{"compound": "CCHCHCC(ads) → CHCC(ads) + CHC(ads) on Cu(111)", "method": "rev-vdW-DF2", "remark": "this method missed its lab check", "intrinsic activation energy of the surface step, from the adsorbed reactant [eV]": 2.01}
{"compound": "sphalerite-type Al0.75Sc0.25N with P on 4.17% of the anion positions", "system": "zero stress, one Al36Sc12P2N46 special quasirandom structure (SQS)", "method": "GGA-PBEsol", "remark": "not checked against measurements", "lattice constant a [Å]": 4.536}
{"compound": "CH3CH(CH3)NC(CH2)NC(CH3)CH3(ads) → CH3CH(CH3)NC(CH2)NC(CH2)CH3(ads) + H(ads) on Al/Cu-terminated η2-CuAl(001) in the b < c < a axis setting", "method": "harmonic transition-state theory on r2SCAN+rVV10//rev-vdW-DF2", "remark": "the same calculation in rev-vdW-DF2 missed its lab check on barriers; the barrier may be far too high, as the path may not begin at the reactant's lowest pose", "log10(kf/s⁻¹) at 200 °C": 5.1, "log10(kf/s⁻¹) at 300 °C": 6.5, "log10(kf/s⁻¹) at 400 °C": 7.5, "log10 of the backward rate constant in site⁻¹ s⁻¹ at 300 °C and unit coverages": 2.4}
{"compound": "clean Si(100)-p(2×2) with buckled dimers", "system": "C atom (in C8H21N2Si; bonded to 3 C and N; C-C 1.52 to 1.53 Å, C-N 1.53 Å) of reacted SiH2(NHtBu)2 (split into C8H21N2Si (on Si) and H (on Si)), adsorption density 0.42 nm⁻²", "method": "PBEsol ΔSCF on r2SCAN+rVV10 geometries", "remark": "not checked against measurements; other products may be lower", "core-level C 1s binding-energy shift (relative to C bonded to N and 3 C in gaseous SiH2(NHtBu)2) [eV]": 0.08}
{"compound": "alpha-quartz silicon(IV) oxide", "system": "Mg_Si-Mg_Si, lowest formation energy configuration for each q", "method": "DD-r2SCAN", "remark": "depends on the cell's size; not checked against measurements", "minimum principal component of the elastic dipole tensor for q = 0 (positive = expansive) [eV]": -3.0, "second-largest principal component of the elastic dipole tensor for charge state 0 (positive if the defect expands the lattice) [eV]": 4.9, "maximum eigenvalue of the elastic dipole tensor Pij for q = 0 (positive = expansive) [eV]": 12.7}
{"compound": "amorphous oxide of In and Zn in the atomic ratio 1:2", "system": "O atom (bonded to 2 In and 2 Zn; to 2 In and 3 Zn without the defect; 3.14 Å from the defect) at an O vacancy (charge 0; the missing O was bonded to 2 In and 2 Zn; nearest metals Zn at 2.1 Å, Zn at 2.2 Å, In at 2.3 Å, In at 2.6 Å and Zn at 3.3 Å)", "method": "r²SCAN", "remark": "not checked against measurements; a learned potential made the glass; with the core hole its sign may differ", "initial-state O 1s core-level binding energy shift relative to the O average in the defect-free film [eV]": -0.43, "initial-state oxygen 1s core-electron binding energy minus that of the same atom without the defect [eV]": 0.18}
{"compound": "CH3 adsorbed on Al-terminated θ-CuAl2(001) precovered with 2.2 dmap per nm²", "system": "1.83 nm² cell, dmap: 1-dimethylamino-2-propoxide", "method": "optB88-vdW//rev-vdW-DF2", "remark": "the same calculation in rev-vdW-DF2 missed its lab check on clean surfaces; the surface itself rearranges; the clean surface's cell may differ in width", "adsorption energy penalty vs. the clean surface (positive = weaker binding) [eV]": 0.05}
{"compound": "the reaction BH3* + Cl* → BH2* + HCl* on Ir(111) precovered with 7.8 Cl per nm²", "system": "1.03 nm² cell", "method": "harmonic transition-state theory on optB88-vdW//rev-vdW-DF2", "remark": "the same calculation in rev-vdW-DF2 missed its lab check on clean surfaces' barriers; the layer rearranges into a higher form than its reference, and a lower one may exist; the search may have missed a lower arrangement of the layer; further bonds break past the saddle", "log10 of the forward rate constant in s⁻¹ at 200 °C, per site at unit coverages": 3.6, "log10 of the forward rate constant in s⁻¹ at 300 °C, per site at unit coverages": 5.2, "log10 of the forward rate constant in s⁻¹ at 400 °C, per site at unit coverages": 6.4}
{"compound": "h-boron nitride", "space_group": "P63/mmc", "system": "point defect V_N, μ_tot(q = 0) = 1 μB, μ_tot(q = -1) = 0 μB", "method": "r²SCAN", "remark": "this method missed its lab check", "trap level Et − Ev (0/-) [eV]": 3.76, "trap depth Ec − Et (0/-) [eV]": 1.03}
{"compound": "cubic Y2O3", "space_group": "Ia-3", "system": "Sb on Y's site, on the Y site with 6 O neighbours at a mean 2.28 Å, net spin 0 μB at charge -2 and 1 μB at charge -3", "method": "DD-r2SCAN", "remark": "it has rearranged away from the named sites; one charge is never the lowest (negative U)", "ΔQ (-2/-3) [amu^½ Å]": 8.70, "largest atomic displacement between the -2 and -3 charge states [Å]": 0.72}
{"compound": "an N dangling bond (backed by two Ga and one Al) near the interface of Si3N4 on the polar faces of Al0.25Ga0.75N", "system": "1.0 Å into the Al0.25Ga0.75N from interface 2, the N face, (000-1), of Al0.25Ga0.75N against Si3N4", "method": "TASK", "remark": "one site in one model; a metastable level in HSE06; the defect moves or rebonds away from this site; a nearby site is lower; a lower state of another sort isn't counted; involves a charge at which the stack's own anions bond to each other; the same calculation in HSE06 failed its lab check on Si and SiC", "+1/0 CTL relative to the Al0.25Ga0.75N VBM [eV]": 1.32}
{"compound": "amorphous 5:1:6 indium-gallium-zinc oxide", "system": "Zn atom (neighbours O at 1.86, 1.92, 1.98 and 2.29 Å; nearest metal Zn at 2.70 Å; 2.68 Å from the defect) at an O vacancy (charge +2; the missing O was bonded to 1 In and 2 Zn; nearest metals In at 2.2 Å, Zn at 2.7 Å, Zn at 2.8 Å, Zn at 2.8 Å and Zn at 3.0 Å)", "method": "HSE06 ΔSCF on r2SCAN geometries", "remark": "not checked against measurements; a learned potential made the glass; includes a lasting rearrangement of the glass; without the cell's charged background, about 0.2 eV higher per unit of positive charge", "Zn 2p BE shift vs. mean Zn BE of the defect-free film [eV]": 0.46}
{"compound": "the aqueous cleavage of the Hf-N bond of HfF3-NHHf(OH)3 (a cluster model of the oxidised surface of a nitride of Hf) by H2O2 (keeping its O-O bond)", "system": "3 further explicit waters, etchant at 1 mol/L, a path on which the metal first binds the new group", "method": "ωB97M-V/SMD//B3LYP-D4", "remark": "this method missed its lab check; the change with temperature is unreliable; the metal has fewer neighbors than in many solids, so may react far more easily than its film; the metal may hold too few waters; ωB97M-V's barriers on metals are below measured ones; forms with a further bridge, which can be much lower, were left out", "overall free-energy barrier ΔG‡ (80 °C, largest climb from the reactants or any earlier minimum) [kJ mol⁻¹]": 73.5, "log10 of the pseudo-first-order Eyring rate constant per bond in s⁻¹ at 80 °C and 1 mol/L etchant": 2.0}
{"compound": "gas-phase dissociative ionization e⁻ + Si(CH2tBu)Cl3 → Si(CH2tBu)Cl2⁺ + Cl + 2 e⁻", "method": "CCSD(T)//ωB97X-D3(BJ)", "remark": "not checked against measurements", "minimum energy thermochemically required for the reaction at 0 K [eV]": 11.63}
{"compound": "amorphous In-Ga-Zn oxide (In:Ga:Zn = 3:1:1)", "system": "Ga atom (bonded to 4 O; 3.82 Å from the defect) (the higher in coupling of 2 such) at interstitial H (charge -1; as a hydroxyl; nearest metals Ga at 2.6 Å, Ga at 2.7 Å, In at 2.7 Å, In at 2.8 Å and In at 3.2 Å)", "method": "LAK on r2SCAN geometries", "remark": "such values missed their lab check; a learned potential made the glass; metals trap two of the electrons, and in HSE06 such forms are almost never as stable as charge +1", "nuclear quadrupole coupling constant C_Q of ⁷¹Ga [MHz]": 7.7}
{"compound": "the gas-phase reaction Y(SiH3)Cl2 → YCl2 + SiH3", "method": "a collision-limit estimate on ωB97M(2)//PBE0-D3(BJ)", "remark": "not checked against measurements", "log10(k∞,max/s⁻¹) at 400 °C": -0.6}